Simulation summary

r²SCAN shifted to the HSE06 gap run on Y2MnScS6 in P21/c finished: refractive index n for 589 nm light polarised at 6° to the c axis = 2.82, refractive index at 589 nm for light polarized at 38° to a = 3.04, 589 nm refractive index along an indicatrix axis inclined at 14° to b = 3.16
DFT-r2SCAN run on hexagonal scandium silicide Sc2Si in P-62m finished: free-carrier plasma frequency = 1.95 eV, RMS Fermi velocity = 2.42 ×10⁵ m/s, product of resistivity and mean free path = 34.3 ×10⁻¹⁶ Ω m², minimum unscreened plasma frequency = 1.31 eV, max. plasma freq. = 2.83 eV, ρλ along the most favorable axis = 16.8 ×10⁻¹⁶ Ω m²
DFT-r2SCAN run on Tm2Ni2Al in Immm finished: stiffness coefficient c11 = 173 GPa, stiffness coefficient c12 = 72.0 GPa, stiffness coefficient c13 = 86.5 GPa, stiffness coefficient c22 = 183 GPa, stiffness coefficient c23 = 57.7 GPa, stiffness coefficient c33 = 150 GPa
DFT-r2SCAN run on orthorhombic titanium aluminum germanide Ti12Al3Ge in Pmmm finished: volume = 16.6 Å3/atom
r²SCAN+rVV10 shifted to the HSE06 gap run on monoclinic potassium dysprosium thulium selenide K3Dy2TmSe6 in C2/m finished: RI (long-wavelength limit) = 2.28, ε_inf = 5.18, optical constant n at 589 nm = 2.41, Δn (long-wavelength limit) = 0.122, birefringence at 589 nm = 0.167, Abbe coefficient = 12
DFT-r2SCAN run on tetragonal iron cobalt platinum silicide Fe4CoPtSi2 in P-4m2 finished: Co-projected spin moment magnitude from a calculation with spin-orbit coupling = 1.41 Bohr magnetons, Pt-projected spin moment magnitude from a calculation with spin-orbit coupling = 0.22 Bohr magnetons, total spin mag. moment incl. SO coupling = 11.00 μB per formula unit
DFT-HSE06 run on KCuHF6 in P1 finished: calculated band-gap energy = 2.77 eV
DFT-r2SCAN run on triclinic copper scandium tungsten oxide CuScW2O8 in P-1 finished: stiffness coefficient c24 = 18.8 GPa, stiffness coefficient c25 = -16.4 GPa, stiffness coefficient c26 = -11.3 GPa, stiffness coefficient c34 = 17.2 GPa, stiffness coefficient c35 = -34.2 GPa, stiffness coefficient c36 = -20.0 GPa
DFT-r2SCAN run on monoclinic palladium platinum germanide PdPt2Ge4 in C2/m finished: electron occupation of the 4p subshell per germanium atom = 2.6, DOS-weighted average of E − E_F over occupied Ge 4p states = -3.96 eV
DFT-r2SCAN run on orthorhombic intermetallic Ti2VPt5 in Ibam finished: volume = 15.1 Å3/atom
r²SCAN+rVV10 run on Ba2MnS4 in I4/mmm finished: Ba 5d partial density of states at the Fermi level per eV per Ba atom = 0.097, Mn 3d partial density of states at the Fermi level per eV per Mn atom = 0.13, S 3p partial density of states at the Fermi level per eV per S atom = 0.99
DFT-r2SCAN run on chalcopyrite ZnSiAs2 finished: shear modulus = 48.7 GPa, modulus of elasticity in tension = 121 GPa, Poisson's ratio = 0.24, mass per unit volume = 4.71 g/cm³, incompressibility K = 77.0 GPa, universal elastic anisotropy (A_U) = 0.49 [observed: density 4.7 g/cm³ (chalcopyrite)]
DFT-r2SCAN run on orthorhombic intermetallic NbRu6Al5 in Immm finished: volume-normalised absorption cross-section of a small spherical particle in water over 400–700 nm = 11 μm²/μm³, volume-normalised absorption cross-section of a small spherical particle in water over 700–1350 nm = 8.8 μm²/μm³
DFT-r2SCAN run on hexagonal La2O2S in P6_3/mmc finished: pressure coefficient of the band gap dE_g/dP = 23.2 meV/GPa, calculated volumetric deformation potential of the energy gap = -2.42 eV, calculated derivative of the smallest direct gap with respect to ln V = -2.92 eV, incompressibility K = 104 GPa
r²SCAN+rVV10 run on NaHgScBr6 in P-31c finished: ⟨V_Bader⟩(Na) = 9.8 Å3, ⟨V_Bader⟩(Hg) = 20.9 Å3, ⟨V_Bader⟩(Sc) = 10.4 Å3, ⟨V_Bader⟩(Br) = 37.3 Å3
DFT-r2SCAN run on triclinic barium iron nitride Ba3Fe3N5 in P-1 finished: net magnetization = 0.00 μB/atom